Crystal & Case & Method & Remark & Result \\
\hline
Si-Cl bond cleavage in Si(SiH3)3-Cl (cluster model of halogen-etched Si) by aqueous HF2⁻ & 3 further explicit waters, etchant at 1 mol/L, direct path with no adduct & ωB97M-V/SMD//B3LYP-D4 & this method missed its lab check; the change with temperature is unreliable; rough, as its top isn't a saddle & Gibbs free energy of activation ΔG‡ at 80 °C for the greatest climb from the reactants or any previously reached minimum (whether or not on the path) 67.0 kJ mol⁻¹; decadic logarithm of the Eyring–Polanyi rate per bond in s⁻¹ at 80 °C with etchant at 1 mol dm⁻³ 3.0 \\
aqueous cleavage of the Si-Si bond of SiH(OH)-SiH2 in the ring SiH(OH)(SiH2)4 (a cluster model of amorphous silicon) by HF2⁻ & 3 further explicit waters, etchant at 1 mol/L, associative path & ωB97M-V/SMD//B3LYP-D4 & this method missed its lab check; the change with temperature is unreliable & largest free energy barrier at 80 °C measured from the reactants or any preceding minimum 58.4 kJ mol⁻¹; decadic logarithm of the Eyring–Polanyi rate per bond in s⁻¹ at 80 °C with etchant at 1 mol dm⁻³ 4.2 \\
aqueous cleavage of the Si-O bond of Si(C(CH3)3)(OH)2-OSiH3 (a cluster model of a low-k film or a silane's monolayer) by F⁻ & 3 further explicit waters, etchant at 1 mol/L, associative path & ωB97M-V/SMD//B3LYP-D4 & this method missed its lab check; the change with temperature is unreliable & largest free energy barrier at 80 °C measured from the reactants or any preceding minimum 95.9 kJ mol⁻¹; decadic logarithm of the Eyring–Polanyi rate per bond in s⁻¹ at 80 °C with etchant at 1 mol dm⁻³ -1.3 \\
the aqueous cleavage of the Ge-Si bond of Ge(SiH3)(OH)2-SiH3 (a cluster model of SiGe) by two HF & 3 further explicit waters, etchant at 1 mol/L, its parts already together, direct path with no adduct & ωB97M-V/SMD//B3LYP-D4 & this method missed its lab check; the change with temperature is unreliable; ωB97M-V's barriers for Ge and SiGe are far above those from measured etch rates & largest free energy barrier at 80 °C measured from the reactants or any preceding minimum 162.7 kJ mol⁻¹; log10 k (Eyring, per bond, k in s⁻¹, 80 °C, 1 M preassociated etchant) -11.2 \\
aqueous In(OH)F(H2O)-OIn(OH)2(H2O) + HF reaction (In–O cleavage, In2O3 cluster model) & 3 further explicit waters, etchant at 1 mol/L, a path on which the metal first binds the new group & ωB97M-V/SMD//B3LYP-D4 & this method missed its lab check; the change with temperature is unreliable; the metal has fewer neighbors than in many solids, so may react far more easily than its film; the metal may hold too few waters; ωB97M-V's barriers on metals are below measured ones; forms with a further bridge, which can be much lower, were left out & largest free energy barrier at 80 °C measured from the reactants or any preceding minimum 46.5 kJ mol⁻¹; decadic logarithm of the Eyring–Polanyi rate per bond in s⁻¹ at 80 °C with etchant at 1 mol dm⁻³ 6.0 \\
the aqueous cleavage of the Ge-H bond of GeH(SiH3)(OH)-H (a cluster model of SiGe) by water & 3 further explicit waters, in pure water, direct path with no adduct & ωB97M-V/SMD//B3LYP-D4 & this method missed its lab check; the change with temperature is unreliable; ωB97M-V's barriers for Ge and SiGe are far above those from measured etch rates & largest free energy barrier at 80 °C measured from the reactants or any preceding minimum 170.7 kJ mol⁻¹; lg(k/s⁻¹) per bond from Eyring theory in pure H2O at 80 °C -12.4; largest free energy barrier at 160 °C measured from the reactants or any preceding minimum 183.9 kJ mol⁻¹; lg(k/s⁻¹) per bond from Eyring theory in pure H2O at 160 °C -9.2 \\
aqueous oxidation of the Si-Si bond of SiH-Si under the dimer of a nine-atom cage cut from Si(100) and capped with H (a cluster model of silicon) by H2O2 & 3 further explicit waters, etchant at 1 mol/L, multistep oxidation & ωB97M-V/SMD//B3LYP-D4 & this method missed its lab check; the change with temperature is unreliable & largest free energy barrier at 80 °C measured from the reactants or any preceding minimum 143.2 kJ mol⁻¹; decadic logarithm of the Eyring–Polanyi rate per bond in s⁻¹ at 80 °C with etchant at 1 mol dm⁻³ -8.3 \\
splitting of the germanium model compound GeH2F-GeH3 at the Ge-Ge bond by the OH⁻ anion in water & 3 further explicit waters, etchant at 1 mol/L, associative path & ωB97M-V/SMD//B3LYP-D4 & this method missed its lab check; the change with temperature is unreliable; ωB97M-V's barriers for Ge and SiGe are far above those from measured etch rates & largest free energy barrier at 80 °C measured from the reactants or any preceding minimum 87.7 kJ mol⁻¹; decadic logarithm of the Eyring–Polanyi rate per bond in s⁻¹ at 80 °C with etchant at 1 mol dm⁻³ -0.1 \\
splitting of the germanium model compound Ge(GeH3)2F-GeH3 at the Ge-Ge bond by the HF2⁻ anion in water & 3 further explicit waters, etchant at 1 mol/L, associative path & ωB97M-V/SMD//B3LYP-D4 & this method missed its lab check; the change with temperature is unreliable; ωB97M-V's barriers for Ge and SiGe are far above those from measured etch rates & largest free energy barrier at 80 °C measured from the reactants or any preceding minimum 133.3 kJ mol⁻¹; decadic logarithm of the Eyring–Polanyi rate per bond in s⁻¹ at 80 °C with etchant at 1 mol dm⁻³ -6.9 \\
rupture of the silicon–oxygen bond of the low-k organosilicate model compound Si(CH3)(OH)2-OSi(OH)3 by HF in an aqueous medium & 3 further explicit waters, etchant at 1 mol/L, associative path & ωB97M-V/SMD//B3LYP-D4 & this method missed its lab check; the change with temperature is unreliable & largest free energy barrier at 80 °C measured from the reactants or any preceding minimum 87.3 kJ mol⁻¹; decadic logarithm of the Eyring–Polanyi rate per bond in s⁻¹ at 80 °C with etchant at 1 mol dm⁻³ 0.0 \\
silicon–hydrogen bond cleavage by the OH⁻ ion in water for silicon modeled as a SiH(SiH3)2-H cluster & no further explicit waters, etchant at 1 mol/L, associative path & ωB97M-V/SMD//B3LYP-D4 & this method missed its lab check; the change with temperature is unreliable; with so few waters the separated reactants lie too high, so the etchant seems too reactive & largest free energy barrier at 80 °C measured from the reactants or any preceding minimum 41.7 kJ mol⁻¹; decadic logarithm of the Eyring–Polanyi rate per bond in s⁻¹ at 80 °C with etchant at 1 mol dm⁻³ 6.7 \\
aqueous cleavage of the Si-Si bond of SiH2(OH)-SiH2PH2 (a cluster model of phosphorus-doped silicon) by F⁻ & 3 further explicit waters, etchant at 1 mol/L, associative path & ωB97M-V/SMD//B3LYP-D4 & this method missed its lab check; the change with temperature is unreliable & largest free energy barrier at 80 °C measured from the reactants or any preceding minimum 60.5 kJ mol⁻¹; decadic logarithm of the Eyring–Polanyi rate per bond in s⁻¹ at 80 °C with etchant at 1 mol dm⁻³ 3.9 \\